DFT results

ωB97X-D3(BJ) gives an intermediate of the gas-phase ligand exchange TaI5 + AlCl3 → TaClI4 + AlCl2I (singlet, with both the old and the new bonds) a Ta-I distance (bond that the reaction breaks) of 2.89 Å, a Ta-I Mayer bond order (bond that the reaction breaks) of 0.66, a Al-Cl distance (bond that the reaction breaks) of 2.22 Å, a Al-Cl Mayer bond order (bond that the reaction breaks) of 0.76, a Ta-Cl distance (bond that the reaction forms) of 2.61 Å and a Ta-Cl Mayer bond order (bond that the reaction forms) of 0.51. ωB97X-D3(BJ) gives the gas-phase proton-transfer reaction TaI$_{5}$ + HCl → TaClI$_{4}$ + HI a Ta-I distance (reacting bond in the first reactant) of 2.61 Å, a Ta-I Mayer bond order (reacting bond in the first reactant) of 1.26, a Hirshfeld charge on the Ta in the first reactant of 0.34 e, a H-Cl distance (reacting bond in the second reactant) of 1.28 Å and a H-Cl Mayer bond order (reacting bond in the second reactant) of 0.99. ωB97X-D3(BJ) predicts that the abstraction TaI$_{5}$(g) + SiH$_{3}$(g) → TaI$_{4}$(g) + SiH$_{3}$I(g) has a Ta-I distance (reacting bond in the first reactant) of 2.61 Å, a Ta-I Mayer bond order (reacting bond in the first reactant) of 1.26 and a Hirshfeld charge on the Ta in the first reactant of 0.34 e. ωB97X-D3(BJ) gives gaseous TaI4⁻ (triplet, anion of: tantalum tetraiodide) a Ta-I distance (center to ligand) of 2.673 Å, a smallest I-Ta-I angle of 109 degrees and a largest I-Ta-I angle of 110 degrees.